Computed values

Q: What does r2SCAN+rVV10 give for Cl1 Mg2 Sb1 [No. 122]?
A: The density is 2.91 g/cm³, the energy above competing phases is 224 meV/atom and the cohesive energy is 2.85 eV/atom.

Task: estimate the r2SCAN+rVV10 result for Ru1 Se4 W2 [No. 2].
Answer: formation energy -0.5 eV/atom